compound  space group  system  theory  remark  result
Ba₄Ag₂O  P2₁/m  (100)-oriented surface, slab thickness = 14.6 Å  PBEsol  -  surface energy 0.55 J/m2
Cr2CoGaO6  R3  Ni substituting for Co, 14.3% Ni  TASK  doubtful: the moment doesn't fit the electron count, so bands are partly filled on this k-mesh  net spin moment of the cell 66.75 μB; largest spin moment on one atom 3.162 μB
ordered Y₂Si₀.₅Ge₀.₅S  I4̄m2  P-on-Ge substitution (P_Ge), 1 out of 4  r2SCAN+SOC  -  substitution energy -1.94 eV
α-Si3N4  P31c  Pt substituting for Si (site 1 of 2), 1 in 12  LDA  -  computed gap between filled and empty levels 0.509 eV
BaZnO₂  P3₁21  -  MACE-MPA-0 (machine-learned potential)  -  formation energy -2.14 eV/atom
Zr₃AlN₂  P6₃/mmc  Sn-on-Zr substitution (Sn_Zr) (6-fold site), 1 out of 24  HSE06  doubtful: the cell's symmetry or starting geometry may have kept it from a lower structure  density of states within about 0.4 eV of the Fermi level 0.360 states/eV per atom
Hf₄GaSi  I422  -  HISS  -  volume 19.2 Å³/atom
ordered Sc₀.₃₇₅In₀.₂₅Al₀.₃₇₅N  P2/m  neutral N self-interstitial (Nᵢ), simulation box of 32 atoms  vdW-DF2  -  net spin moment of the cell 0.909 μB; largest spin moment on one atom 0.213 μB
NaBa₃Ta₂O₉  P3̄m1  neutral Ba vacancy defect (Vac_Ba) (site 1 of 2), simulation box of 30 atoms  r2SCAN  doubtful: a reported test of magnetic order or of stability may not show what is said of it  density of states within about 0.4 eV of the Fermi level 0.575 states/eV per atom
KNaGdTaO₅  P4/nmm  (100)-oriented surface, slab thickness = 5.6 Å  HISS  -  ionization potential 6.59 eV
Ag₂MnI₄  P4̄2m  Ga-on-Mn substitution (Ga_Mn), 1 out of 4  HSE06+D3(BJ)  -  computed widest gap near the Fermi level 1.443 eV; computed gap between filled and empty levels 0.895 eV; net spin moment of the cell 16 μB; largest spin moment on one atom 4.490 μB
Ca₃Ag₃AsP₂  P6̄  -  LDA  -  transverse speed of sound in a polycrystal 2.958 km/s; elastic Debye temperature 366.0 K
BaAg₄Zn₄  I4/m  -  PET-MAD-S 1.6 (machine-learned potential)  -  volume 21.1 Å³/atom
OsOCl2  Immm  sheet, 1 layer  rVV10  -  density of states within about 0.2 eV of the Fermi level 0.233 states/eV per atom
RbScO2  I-42d  (110) surface, 6.3 Å film  HSE06  -  ionization potential 5.15 eV
Ru₄NiAl₅  C2/m  -  PBEsol  -  density of states within about 0.4 eV of the Fermi level 0.585 states/eV per atom